Relaxed structures from a DFT study of these cases:
- a layer of atomic N on the Si-terminated tetragonal WSi2(112) surface; 4.8 N atoms/nm²
- subsurface interstitial N under the Si-terminated tetragonal WSi2(112) surface
- inward diffusion of N at the Si-terminated tetragonal WSi2(112) surface
- outward diffusion of N at the Si-terminated tetragonal WSi2(112) surface
- the transition state for diffusion of N into the Si-terminated tetragonal WSi2(112) surface

They can include metastable forms, forms that only their symmetry keeps from distorting, and reference structures, such as a clean host or a free molecule. Many lattices were held, and may come from another functional. Learned potentials proposed many of the starting structures, and made any amorphous part.

A slab (4 N, 48 Si and 20 W atoms), relaxed in rev-vdW-DF2 with the first 20 atoms held:
72
Lattice="9.1245 0 0 -4.5622 9.0855 0 0 0 24" pbc="T T F"
Si 2.281 3.577 5.5
Si 6.843 3.577 5.5
Si -2.281 8.12 5.5
Si 2.281 8.12 5.5
Si 0 2.423 6.17
Si 4.562 2.423 6.17
Si 0 6.966 6.17
Si 4.562 6.966 6.17
W 2.281 1.302 6.821
W 6.843 1.302 6.821
W -2.281 5.844 6.821
W 2.281 5.844 6.821
Si 0 0.18 7.473
Si 4.562 0.18 7.473
Si 0 4.723 7.473
Si 4.562 4.723 7.473
Si 2.281 3.569 8.143
Si 6.843 3.569 8.143
Si -2.281 8.111 8.143
Si 2.281 8.111 8.143
W 0 2.436 8.819
W 4.562 2.436 8.819
W 0 6.979 8.819
W 4.562 6.979 8.819
Si 2.28 1.3 9.414
Si 6.842 1.3 9.414
Si -2.282 5.843 9.414
Si 2.28 5.843 9.414
Si 0.001 0.15 10.113
Si 4.563 0.15 10.113
Si 0.001 4.692 10.113
Si 4.563 4.692 10.113
W 2.281 3.568 10.776
W 6.843 3.568 10.776
W -2.281 8.111 10.776
W 2.281 8.111 10.776
Si -0.003 2.441 11.455
Si 4.559 2.441 11.455
Si -0.003 6.984 11.455
Si 4.559 6.984 11.455
Si 2.271 1.292 12.078
Si 6.833 1.292 12.078
Si -2.291 5.835 12.078
Si 2.271 5.835 12.078
W -0.001 0.163 12.759
W 4.561 0.163 12.759
W -0.001 4.706 12.759
W 4.561 4.706 12.759
Si 2.282 3.538 13.381
Si 6.844 3.538 13.381
Si -2.281 8.081 13.381
Si 2.282 8.081 13.381
Si 0.014 2.385 14.146
Si 4.576 2.385 14.146
Si 0.013 6.928 14.146
Si 4.576 6.928 14.146
W 2.296 1.263 14.658
W 6.858 1.263 14.658
W -2.266 5.806 14.658
W 2.296 5.806 14.658
Si 0.186 0.096 15.411
Si 4.748 0.096 15.411
Si 0.186 4.639 15.411
Si 4.748 4.639 15.411
Si 2.188 3.43 16.005
Si 6.75 3.43 16.005
Si -2.375 7.973 16.005
Si 2.187 7.973 16.005
N 3.288 0.203 16.299
N 7.85 0.203 16.299
N -1.274 4.746 16.299
N 3.288 4.746 16.299

A slab (4 N, 48 Si and 20 W atoms), relaxed in rev-vdW-DF2 with the first 20 atoms held:
72
Lattice="9.1245 0 0 -4.5622 9.0855 0 0 0 24" pbc="T T F"
Si 2.281 3.577 5.5
Si 6.843 3.577 5.5
Si -2.281 8.12 5.5
Si 2.281 8.12 5.5
Si 0 2.423 6.17
Si 4.562 2.423 6.17
Si 0 6.966 6.17
Si 4.562 6.966 6.17
W 2.281 1.302 6.821
W 6.843 1.302 6.821
W -2.281 5.844 6.821
W 2.281 5.844 6.821
Si 0 0.18 7.473
Si 4.562 0.18 7.473
Si 0 4.723 7.473
Si 4.562 4.723 7.473
Si 2.281 3.569 8.143
Si 6.843 3.569 8.143
Si -2.281 8.111 8.143
Si 2.281 8.111 8.143
W -0.004 2.438 8.816
W 4.566 2.437 8.817
W 0.001 6.982 8.818
W 4.562 6.981 8.816
Si 2.28 1.302 9.414
Si 6.842 1.298 9.42
Si -2.281 5.843 9.411
Si 2.281 5.846 9.419
Si -0.001 0.154 10.117
Si 4.561 0.154 10.119
Si 0.003 4.693 10.107
Si 4.561 4.694 10.11
W 2.284 3.577 10.76
W 6.843 3.567 10.781
W -2.285 8.111 10.76
W 2.28 8.11 10.781
Si 4.557 6.984 11.448
Si 0.007 2.449 11.458
Si 4.56 2.442 11.457
Si -0.004 6.991 11.455
Si -2.272 5.831 12.049
Si 2.287 1.3 12.062
Si 6.849 1.289 12.108
Si 2.277 5.843 12.093
W 0.005 0.166 12.744
W 4.553 0.17 12.753
W -0.001 4.701 12.76
W 4.56 4.702 12.76
Si 6.848 3.531 13.37
Si 2.287 3.571 13.373
Si -2.278 8.077 13.389
Si 2.271 8.107 13.389
Si 0 2.369 14.145
Si 4.533 6.935 14.105
Si 4.599 2.383 14.171
Si -0.058 6.955 14.17
W 2.296 1.314 14.592
W -2.321 5.781 14.611
W 2.252 5.864 14.7
W 6.882 1.215 14.77
Si 4.195 0.026 15.443
Si -0.191 4.687 15.359
Si 4.326 4.668 15.39
Si -4.116 9.023 15.386
Si 2.32 3.405 15.976
Si 6.896 3.458 15.999
N 8.09 0.154 16.177
N 5.803 4.778 16.245
Si 2.274 8.021 16.169
N 5.658 0.223 16.269
N 1.223 4.698 16.315
Si -2.188 7.91 16.268

A slab (4 N, 48 Si and 20 W atoms), relaxed in rev-vdW-DF2 with the first 20 atoms held:
72
Lattice="9.1245 0 0 -4.5622 9.0855 0 0 0 24" pbc="T T F"
Si 2.281 3.577 5.5
Si 6.843 3.577 5.5
Si -2.281 8.12 5.5
Si 2.281 8.12 5.5
Si 0 2.423 6.17
Si 4.562 2.423 6.17
Si 0 6.966 6.17
Si 4.562 6.966 6.17
W 2.281 1.302 6.821
W 6.843 1.302 6.821
W -2.281 5.844 6.821
W 2.281 5.844 6.821
Si 0 0.18 7.473
Si 4.562 0.18 7.473
Si 0 4.723 7.473
Si 4.562 4.723 7.473
Si 2.281 3.569 8.143
Si 6.843 3.569 8.143
Si -2.281 8.111 8.143
Si 2.281 8.111 8.143
W 0.002 2.439 8.822
W 4.562 2.435 8.83
W 0 6.981 8.824
W 4.562 6.981 8.826
Si 2.279 1.301 9.415
Si 6.844 1.301 9.414
Si -2.28 5.844 9.413
Si 2.279 5.843 9.413
Si 4.562 0.146 10.117
Si -0.001 0.155 10.107
Si 0.003 4.696 10.115
Si 4.564 4.689 10.11
W 2.285 3.568 10.781
W 6.842 3.568 10.777
W -2.277 8.113 10.779
W 2.274 8.115 10.78
Si 0 2.451 11.449
Si 4.559 6.982 11.438
Si 4.567 2.431 11.458
Si -0.002 6.993 11.46
Si 2.287 1.294 12.084
Si 6.844 1.292 12.084
Si -2.268 5.833 12.073
Si 2.286 5.837 12.074
W 0.002 0.165 12.746
W 4.555 0.166 12.835
W 0.002 4.728 12.767
W 4.564 4.695 12.762
Si 2.278 3.548 13.371
Si 6.852 3.541 13.375
Si -2.29 8.085 13.36
Si 2.287 8.087 13.377
Si 0.001 2.408 14.106
Si 4.541 6.935 14.071
Si 4.583 2.391 14.179
Si -0.016 6.933 14.184
W 2.224 1.271 14.665
W 6.897 1.268 14.656
W -2.31 5.814 14.653
W 2.292 5.816 14.653
Si -0.009 0.208 15.416
Si 4.385 4.634 15.382
Si -0.207 4.683 15.41
Si 4.585 0.1 15.468
Si -2.573 7.975 15.942
Si 2.302 3.449 15.957
Si 6.94 3.437 15.984
Si 2.573 7.974 15.976
N 3.115 0.134 16.312
N 5.82 4.727 16.313
N 1.247 4.771 16.309
N 6.017 0.137 16.37

A slab (4 N, 48 Si and 20 W atoms), relaxed in rev-vdW-DF2 with the first 20 atoms held:
72
Lattice="9.1245 0 0 -4.5622 9.0855 0 0 0 24" pbc="T T F"
Si 2.281 3.577 5.5
Si 6.843 3.577 5.5
Si -2.281 8.12 5.5
Si 2.281 8.12 5.5
Si 0 2.423 6.17
Si 4.562 2.423 6.17
Si 0 6.966 6.17
Si 4.562 6.966 6.17
W 2.281 1.302 6.821
W 6.843 1.302 6.821
W -2.281 5.844 6.821
W 2.281 5.844 6.821
Si 0 0.18 7.473
Si 4.562 0.18 7.473
Si 0 4.723 7.473
Si 4.562 4.723 7.473
Si 2.281 3.569 8.143
Si 6.843 3.569 8.143
Si -2.281 8.111 8.143
Si 2.281 8.111 8.143
W 0.001 2.441 8.827
W 4.563 2.44 8.82
W 0.003 6.98 8.827
W 4.56 6.982 8.827
Si 2.278 1.301 9.413
Si 6.843 1.3 9.415
Si -2.278 5.842 9.415
Si 2.278 5.842 9.416
Si -0.002 0.154 10.105
Si 4.561 0.156 10.101
Si 0.001 4.694 10.121
Si 4.563 4.693 10.106
W 2.285 3.567 10.786
W 6.843 3.566 10.786
W -2.269 8.116 10.772
W 2.266 8.117 10.79
Si 4.562 2.429 11.438
Si 4.563 6.982 11.444
Si -0.001 2.444 11.457
Si -0.003 6.988 11.464
Si 2.27 1.285 12.073
Si 6.855 1.288 12.086
Si -2.263 5.837 12.077
Si 2.281 5.839 12.085
W -0.006 0.153 12.747
W 4.564 4.721 12.749
W 4.552 0.17 12.786
W 0.001 4.715 12.783
Si 2.28 3.536 13.379
Si 6.86 3.539 13.389
Si -2.279 8.053 13.395
Si 2.284 8.056 13.389
Si -0.02 2.392 14.138
Si 4.594 2.557 14.056
Si 4.579 6.936 14.108
Si -0.027 6.936 14.23
W 2.25 1.218 14.621
W 6.806 1.238 14.692
W -2.315 5.789 14.672
W 2.314 5.792 14.662
N 4.427 0.97 14.843
Si 0.008 0.254 15.364
Si -0.183 4.672 15.44
Si 4.343 4.596 15.473
Si 2.348 3.35 16.004
Si 6.97 3.428 16.028
Si 2.768 7.866 16.012
Si -2.214 8.017 15.991
Si 0.038 8.755 16.01
N 1.294 4.695 16.311
N 5.842 4.732 16.29
N 1.642 9.081 16.496

A slab (4 N, 48 Si and 20 W atoms), relaxed in rev-vdW-DF2 with the first 20 atoms held:
72
Lattice="9.1245 0 0 -4.5622 9.0855 0 0 0 24" pbc="T T F"
Si 2.281 3.577 5.5
Si 6.843 3.577 5.5
Si -2.281 8.12 5.5
Si 2.281 8.12 5.5
Si 0 2.423 6.17
Si 4.562 2.423 6.17
Si 0 6.966 6.17
Si 4.562 6.966 6.17
W 2.281 1.302 6.821
W 6.843 1.302 6.821
W -2.281 5.844 6.821
W 2.281 5.844 6.821
Si 0 0.18 7.473
Si 4.562 0.18 7.473
Si 0 4.723 7.473
Si 4.562 4.723 7.473
Si 2.281 3.569 8.143
Si 6.843 3.569 8.143
Si -2.281 8.111 8.143
Si 2.281 8.111 8.143
W 0.004 2.443 8.831
W 4.562 2.441 8.826
W 0.007 6.978 8.823
W 4.558 6.981 8.81
Si 2.283 1.302 9.419
Si 6.841 1.304 9.417
Si -2.278 5.846 9.41
Si 2.28 5.84 9.416
Si 0.001 0.154 10.104
Si 4.565 0.152 10.108
Si 0.002 4.694 10.122
Si 4.55 4.698 10.1
W 2.281 3.552 10.82
W 6.842 3.574 10.786
W -2.269 8.114 10.752
W 2.283 8.11 10.773
Si 4.573 7 11.429
Si -0.014 2.442 11.469
Si 4.554 2.442 11.474
Si 0.007 6.984 11.466
Si 2.286 1.239 12.095
Si 6.834 1.283 12.07
Si 2.278 5.833 12.078
Si -2.272 5.853 12.078
W 4.608 4.774 12.676
W 4.554 0.131 12.769
W -0.014 0.155 12.764
W 0.017 4.712 12.773
Si 2.146 3.414 13.393
Si 6.774 3.556 13.381
Si -2.262 8.058 13.362
Si 2.293 8.084 13.367
Si 4.478 2.349 14.196
Si -0.054 2.363 14.181
Si 0.017 6.917 14.246
Si 4.61 6.97 14.158
N 3.621 4.051 14.408
W 2.192 1.176 14.73
W 6.746 1.267 14.655
W -2.268 5.801 14.675
W 2.374 5.852 14.682
Si 4.354 0.093 15.395
Si 9.027 0.146 15.41
Si -0.174 4.5 15.373
Si -2.526 7.966 15.919
Si 2.415 8.019 15.95
Si 6.896 3.399 15.96
N 1.34 4.574 16.187
N 5.808 4.708 16.246
Si 4.112 4.757 16.184
N 5.803 0.159 16.327
Si 2.343 3.158 16.38

A slab (4 N, 48 Si and 20 W atoms), relaxed in rev-vdW-DF2 with the first 20 atoms held:
72
Lattice="9.1245 0 0 -4.5622 9.0855 0 0 0 24" pbc="T T F"
Si 2.281 3.577 5.5
Si 6.843 3.577 5.5
Si -2.281 8.12 5.5
Si 2.281 8.12 5.5
Si 0 2.423 6.17
Si 4.562 2.423 6.17
Si 0 6.966 6.17
Si 4.562 6.966 6.17
W 2.281 1.302 6.821
W 6.843 1.302 6.821
W -2.281 5.844 6.821
W 2.281 5.844 6.821
Si 0 0.18 7.473
Si 4.562 0.18 7.473
Si 0 4.723 7.473
Si 4.562 4.723 7.473
Si 2.281 3.569 8.143
Si 6.843 3.569 8.143
Si -2.281 8.111 8.143
Si 2.281 8.111 8.143
W 0.01 2.443 8.826
W 4.557 2.439 8.824
W 0.001 6.975 8.824
W 4.557 6.979 8.845
Si 2.278 1.3 9.415
Si 6.838 1.305 9.407
Si -2.279 5.836 9.416
Si 2.287 5.84 9.391
Si 4.545 0.145 10.095
Si -0.018 0.186 10.12
Si -0.002 4.694 10.112
Si 4.582 4.687 10.13
W 2.299 3.585 10.795
W 6.865 3.559 10.781
W -2.293 8.103 10.776
W 2.239 8.139 10.769
Si 4.56 2.363 11.423
Si 0.017 2.455 11.473
Si -0.049 7.002 11.459
Si 4.535 7.08 11.458
Si 2.155 5.889 11.979
Si 2.286 1.272 12.09
Si 6.851 1.296 12.085
Si -2.281 5.81 12.085
W 4.545 0.137 12.755
W 0.006 0.214 12.768
W 4.71 4.439 12.8
W 0.037 4.718 12.778
N 3.731 6.156 12.918
Si 2.287 3.486 13.368
Si 6.948 3.497 13.423
Si -2.286 8.066 13.388
Si 2.216 8.18 13.378
Si 4.594 2.332 14.204
Si 0.04 2.395 14.191
Si 0 6.93 14.229
Si 4.63 7.042 14.37
W 2.357 5.868 14.62
W 2.264 1.237 14.678
W 6.866 1.246 14.703
W -2.258 5.787 14.68
Si 4.384 0.079 15.39
Si 0.003 0.182 15.439
Si -0.11 4.59 15.421
Si 4.423 4.602 15.505
Si -2.384 8.033 15.983
Si 2.46 7.99 16.021
Si 2.497 3.331 16.092
Si 7.046 3.384 16.094
N 1.419 4.716 16.198
N 5.849 0.167 16.292
N 5.939 4.719 16.293

A slab (4 N, 48 Si and 20 W atoms), relaxed in rev-vdW-DF2 with the first 20 atoms held:
72
Lattice="9.1245 0 0 -4.5622 9.0855 0 0 0 24" pbc="T T F"
Si 2.281 3.577 5.5
Si 6.843 3.577 5.5
Si -2.281 8.12 5.5
Si 2.281 8.12 5.5
Si 0 2.423 6.17
Si 4.562 2.423 6.17
Si 0 6.966 6.17
Si 4.562 6.966 6.17
W 2.281 1.302 6.821
W 6.843 1.302 6.821
W -2.281 5.844 6.821
W 2.281 5.844 6.821
Si 0 0.18 7.473
Si 4.562 0.18 7.473
Si 0 4.723 7.473
Si 4.562 4.723 7.473
Si 2.281 3.569 8.143
Si 6.843 3.569 8.143
Si -2.281 8.111 8.143
Si 2.281 8.111 8.143
W 4.567 2.438 8.848
W 0.01 6.97 8.839
W 4.542 6.992 8.817
W 0.006 2.452 8.85
Si -2.346 5.874 9.33
Si 2.282 1.301 9.431
Si 6.853 1.265 9.415
Si 2.311 5.844 9.425
Si 0.082 4.729 10.018
Si 0.01 0.147 10.126
Si 4.563 0.147 10.125
Si 4.572 4.682 10.142
W 6.786 3.418 10.785
W 2.274 3.559 10.814
W -2.28 8.095 10.782
W 2.315 8.103 10.783
N -1.087 4.964 11.348
Si 0.038 2.373 11.5
Si 4.557 2.399 11.5
Si 4.543 6.959 11.455
Si 0.088 7.072 11.491
Si 6.869 1.246 12.113
Si 2.299 1.253 12.126
Si 2.284 5.798 12.106
Si -2.356 5.928 12.123
W 0.028 0.114 12.786
W 4.569 0.144 12.814
W 4.604 4.666 12.787
W 0.112 4.579 12.95
Si 2.311 8.047 13.416
Si -2.235 8.068 13.409
Si 2.338 3.484 13.457
Si 6.836 3.481 13.469
Si 0.028 2.333 14.195
Si 4.591 2.37 14.213
Si -0.001 6.913 14.238
Si 4.583 6.903 14.174
W 2.276 1.211 14.708
W 6.857 1.213 14.697
W -2.254 5.776 14.681
W 2.303 5.774 14.697
Si -0.007 0.104 15.432
Si 4.405 0.101 15.444
Si -0.122 4.61 15.522
Si 4.383 4.599 15.492
Si -2.424 8.014 15.936
Si 2.438 7.967 16.003
Si 2.433 3.356 16.095
Si 6.973 3.408 16.067
N 5.876 4.737 16.321
N 5.864 0.154 16.359
N 1.352 4.695 16.402

A slab (4 N, 48 Si and 20 W atoms), relaxed in rev-vdW-DF2 with the first 20 atoms held:
72
Lattice="9.1245 0 0 -4.5622 9.0855 0 0 0 24" pbc="T T F"
Si 2.281 3.577 5.5
Si 6.843 3.577 5.5
Si -2.281 8.12 5.5
Si 2.281 8.12 5.5
Si 0 2.423 6.17
Si 4.562 2.423 6.17
Si 0 6.966 6.17
Si 4.562 6.966 6.17
W 2.281 1.302 6.821
W 6.843 1.302 6.821
W -2.281 5.844 6.821
W 2.281 5.844 6.821
Si 0 0.18 7.473
Si 4.562 0.18 7.473
Si 0 4.723 7.473
Si 4.562 4.723 7.473
Si 2.281 3.569 8.143
Si 6.843 3.569 8.143
Si -2.281 8.111 8.143
Si 2.281 8.111 8.143
W -0.003 2.453 8.831
W 4.567 2.45 8.832
W 0.014 6.983 8.832
W 4.546 6.98 8.828
Si 2.281 1.299 9.444
Si 6.844 1.304 9.425
Si -2.281 5.794 9.4
Si 2.28 5.845 9.428
Si -0.006 0.176 10.114
Si 4.566 0.175 10.125
Si 0.001 4.704 10.136
Si 4.56 4.698 10.133
W -2.286 8.01 10.623
W 2.28 3.56 10.822
W 6.844 3.579 10.798
W 2.286 8.135 10.798
Si 4.565 2.443 11.473
Si -0.003 2.461 11.478
Si 0.015 6.984 11.48
Si 4.554 6.974 11.464
Si 6.842 1.315 12.115
Si -2.266 5.857 12.083
Si 2.286 5.873 12.116
Si 2.294 1.578 12.368
N -2.254 8.878 12.399
W 0.021 0.203 12.81
W 4.549 0.202 12.821
W 0.016 4.739 12.801
W 4.541 4.715 12.797
Si 6.84 3.575 13.399
Si 2.283 8.151 13.418
Si 2.279 3.694 13.542
Si -2.354 8.154 14.002
Si 4.555 6.962 14.11
Si -0.033 2.48 14.224
Si 4.574 2.479 14.242
Si -0.033 6.993 14.205
W 6.835 1.294 14.683
W -2.294 5.836 14.653
W 2.294 5.932 14.722
W 2.231 1.463 14.879
Si 0.046 0.235 15.524
Si -0.191 4.716 15.467
Si 4.392 4.735 15.484
Si 4.255 0.166 15.598
Si 6.947 3.474 16.024
Si 2.413 8.111 16.003
Si 2.384 3.578 16.211
N 5.802 0.258 16.337
N 5.877 4.819 16.336
N 1.259 4.893 16.363
Si -2.469 8.092 16.469

A slab (4 N, 48 Si and 20 W atoms), relaxed in rev-vdW-DF2 with the first 20 atoms held:
72
Lattice="9.1245 0 0 -4.5622 9.0855 0 0 0 24" pbc="T T F"
Si 2.281 3.577 5.5
Si 6.843 3.577 5.5
Si -2.281 8.12 5.5
Si 2.281 8.12 5.5
Si 0 2.423 6.17
Si 4.562 2.423 6.17
Si 0 6.966 6.17
Si 4.562 6.966 6.17
W 2.281 1.302 6.821
W 6.843 1.302 6.821
W -2.281 5.844 6.821
W 2.281 5.844 6.821
Si 0 0.18 7.473
Si 4.562 0.18 7.473
Si 0 4.723 7.473
Si 4.562 4.723 7.473
Si 2.281 3.569 8.143
Si 6.843 3.569 8.143
Si -2.281 8.111 8.143
Si 2.281 8.111 8.143
W 0 2.443 8.821
W 4.565 2.441 8.825
W -0.005 6.982 8.805
W 4.567 6.978 8.819
Si 2.279 1.306 9.424
Si 6.845 1.299 9.413
Si -2.281 5.842 9.418
Si 2.283 5.842 9.412
Si 0.002 0.154 10.102
Si 4.563 0.152 10.107
Si -0.008 4.7 10.105
Si 4.561 4.691 10.122
W 2.28 3.575 10.788
W 6.842 3.555 10.803
W -2.281 8.11 10.767
W 2.292 8.113 10.752
Si 0.016 7.006 11.439
Si 4.546 2.432 11.463
Si -0.004 2.451 11.476
Si 4.566 6.978 11.463
Si 6.854 1.247 12.065
Si 2.267 1.289 12.098
Si -2.288 5.83 12.072
Si 2.284 5.854 12.088
W -0.004 0.131 12.742
W 0.034 4.782 12.683
W 4.545 0.155 12.767
W 4.578 4.689 12.773
Si 6.734 3.428 13.385
Si 2.201 3.558 13.399
Si -2.272 8.091 13.37
Si 2.3 8.062 13.376
Si -0.108 2.335 14.208
Si 4.515 2.38 14.191
Si 4.584 6.921 14.169
Si 0.046 6.965 14.197
N -0.941 4.067 14.439
W 6.763 1.191 14.669
W 2.162 1.278 14.66
W 2.314 5.813 14.672
W -2.192 5.87 14.677
Si 4.316 0.106 15.377
Si 9.033 0.133 15.394
Si 4.39 4.566 15.399
Si -2.545 8.068 15.915
Si 2.357 3.417 15.991
Si 2.376 7.958 16.008
N 5.913 4.629 16.196
Si -0.413 4.82 16.198
N 5.759 0.117 16.322
Si 6.936 3.226 16.327
N 1.275 4.747 16.265

A slab (4 N, 48 Si and 20 W atoms), relaxed in rev-vdW-DF2 with the first 20 atoms held:
72
Lattice="9.1245 0 0 -4.5622 9.0855 0 0 0 24" pbc="T T F"
Si 2.281 3.577 5.5
Si 6.843 3.577 5.5
Si -2.281 8.12 5.5
Si 2.281 8.12 5.5
Si 0 2.423 6.17
Si 4.562 2.423 6.17
Si 0 6.966 6.17
Si 4.562 6.966 6.17
W 2.281 1.302 6.821
W 6.843 1.302 6.821
W -2.281 5.844 6.821
W 2.281 5.844 6.821
Si 0 0.18 7.473
Si 4.562 0.18 7.473
Si 0 4.723 7.473
Si 4.562 4.723 7.473
Si 2.281 3.569 8.143
Si 6.843 3.569 8.143
Si -2.281 8.111 8.143
Si 2.281 8.111 8.143
W -0.001 2.439 8.82
W 4.563 2.435 8.824
W 0.004 6.983 8.826
W 4.559 6.982 8.825
Si 2.28 1.299 9.411
Si 6.84 1.298 9.416
Si -2.279 5.842 9.414
Si 2.278 5.842 9.418
Si -0.003 0.15 10.098
Si 4.562 0.159 10.126
Si 0.003 4.698 10.114
Si 4.561 4.687 10.114
W 2.283 3.57 10.776
W 6.844 3.567 10.769
W -2.267 8.11 10.773
W 2.263 8.113 10.796
Si 0.001 2.443 11.435
Si 4.56 6.969 11.445
Si 4.554 2.426 11.466
Si 0.001 7 11.472
Si 2.269 1.292 12.061
Si 6.852 1.294 12.089
Si -2.272 5.827 12.07
Si 2.297 5.835 12.086
W -0.003 0.139 12.709
W 4.523 0.191 12.82
W 0.023 4.722 12.775
W 4.564 4.68 12.771
Si 6.942 3.543 13.348
Si 2.29 3.515 13.381
Si -2.31 8.032 13.381
Si 2.284 8.076 13.399
Si -0.008 2.401 14.084
Si 4.566 6.911 14.123
Si 4.842 2.541 14.175
Si -0.043 6.97 14.22
W 2.109 1.186 14.595
W 6.976 1.25 14.667
W -2.316 5.771 14.658
W 2.277 5.801 14.664
N 4.103 1.129 14.892
Si 0.029 0.117 15.347
Si -0.17 4.748 15.393
Si 4.286 4.582 15.491
Si -0.032 8.871 15.906
Si 2.315 3.316 16.002
Si 6.928 3.443 15.984
Si 2.669 7.922 15.976
Si -2.269 7.973 15.98
N 1.274 4.673 16.304
N 5.804 4.733 16.281
N 6.131 0.116 16.377

A slab (4 N, 48 Si and 20 W atoms), relaxed in rev-vdW-DF2 with the first 20 atoms held:
72
Lattice="9.1245 0 0 -4.5622 9.0855 0 0 0 24" pbc="T T F"
Si 2.281 3.577 5.5
Si 6.843 3.577 5.5
Si -2.281 8.12 5.5
Si 2.281 8.12 5.5
Si 0 2.423 6.17
Si 4.562 2.423 6.17
Si 0 6.966 6.17
Si 4.562 6.966 6.17
W 2.281 1.302 6.821
W 6.843 1.302 6.821
W -2.281 5.844 6.821
W 2.281 5.844 6.821
Si 0 0.18 7.473
Si 4.562 0.18 7.473
Si 0 4.723 7.473
Si 4.562 4.723 7.473
Si 2.281 3.569 8.143
Si 6.843 3.569 8.143
Si -2.281 8.111 8.143
Si 2.281 8.111 8.143
W 0.001 2.437 8.818
W 4.564 2.439 8.816
W 0 6.982 8.816
W 4.561 6.98 8.818
Si 2.281 1.298 9.41
Si 6.841 1.3 9.418
Si -2.28 5.84 9.416
Si 2.28 5.845 9.418
Si -0.004 0.151 10.108
Si 4.562 0.16 10.131
Si 0.002 4.695 10.115
Si 4.567 4.691 10.118
W 2.272 3.574 10.766
W 6.852 3.578 10.775
W -2.289 8.105 10.764
W 2.287 8.103 10.778
Si -0.006 2.444 11.446
Si 4.561 2.445 11.443
Si 0.003 6.977 11.44
Si 4.563 6.981 11.454
Si 2.272 1.283 12.058
Si 6.832 1.309 12.086
Si -2.268 5.836 12.095
Si 2.298 5.84 12.104
W -0.031 0.155 12.74
W 4.563 0.169 12.69
W 0.02 4.709 12.79
W 4.57 4.691 12.79
Si 2.312 3.543 13.335
Si 6.844 3.554 13.395
Si -2.239 8.114 13.352
Si 2.249 8.107 13.383
Si -0.029 2.384 14.143
Si 0.001 6.97 14.113
Si 4.562 7.024 14.134
Si 4.573 2.348 14.184
W 2.196 1.26 14.574
W 6.843 1.255 14.657
W 2.302 5.787 14.712
W -2.244 5.857 14.689
Si -0.024 0.129 15.391
Si -0.175 4.658 15.45
Si 4.485 4.92 15.379
Si 2.274 3.401 15.795
Si -2.231 8.151 15.85
Si 2.198 8.045 15.902
N 3.692 2.3 16.002
Si 6.939 3.419 15.967
N 5.667 0.25 16.217
N 1.262 4.649 16.417
N 5.852 4.704 16.361
Si 4.063 0.667 16.687

A slab (4 N, 48 Si and 20 W atoms), relaxed in rev-vdW-DF2 with the first 20 atoms held:
72
Lattice="9.1245 0 0 -4.5622 9.0855 0 0 0 24" pbc="T T F"
Si 2.281 3.577 5.5
Si 6.843 3.577 5.5
Si -2.281 8.12 5.5
Si 2.281 8.12 5.5
Si 0 2.423 6.17
Si 4.562 2.423 6.17
Si 0 6.966 6.17
Si 4.562 6.966 6.17
W 2.281 1.302 6.821
W 6.843 1.302 6.821
W -2.281 5.844 6.821
W 2.281 5.844 6.821
Si 0 0.18 7.473
Si 4.562 0.18 7.473
Si 0 4.723 7.473
Si 4.562 4.723 7.473
Si 2.281 3.569 8.143
Si 6.843 3.569 8.143
Si -2.281 8.111 8.143
Si 2.281 8.111 8.143
W -0.001 2.436 8.845
W -0.011 6.981 8.818
W 4.564 6.983 8.821
W 4.564 2.432 8.861
Si 2.289 1.297 9.431
Si 6.847 1.294 9.423
Si -2.28 5.836 9.413
Si 2.272 5.85 9.407
Si -0.001 0.148 10.114
Si 4.551 0.116 10.11
Si -0.005 4.697 10.118
Si 4.587 4.72 10.086
W 2.23 3.61 10.701
W 6.827 3.547 10.804
W -2.267 8.087 10.762
W 2.277 8.105 10.784
Si 4.638 2.285 11.448
Si 4.564 7.003 11.447
Si 0.013 2.427 11.491
Si 0.008 6.969 11.469
Si 2.218 1.154 12.116
Si 6.864 1.259 12.126
Si -2.227 5.827 12.064
Si 2.264 5.863 12.098
N 3.473 3.283 12.353
W -0.025 0.127 12.785
W 4.566 0.126 12.79
W 0.027 4.67 12.781
W 4.654 4.856 12.756
Si 6.841 3.503 13.388
Si -2.27 8.033 13.39
Si 2.281 8.051 13.404
Si 2.178 3.437 13.558
Si -0.031 2.322 14.182
Si -0.016 6.91 14.244
Si 4.56 6.952 14.193
Si 4.589 2.247 14.444
W 2.238 1.196 14.697
W 6.849 1.195 14.725
W -2.296 5.758 14.661
W 2.302 5.767 14.662
Si -0.014 0.101 15.446
Si 4.347 4.523 15.436
Si -0.161 4.6 15.419
Si -0.176 9.074 15.481
Si -2.413 7.979 15.938
Si 6.962 3.387 16.047
Si 2.471 7.92 16.022
Si 2.408 3.357 16.156
N 1.29 4.701 16.318
N 5.848 4.713 16.252
N 5.88 0.088 16.361
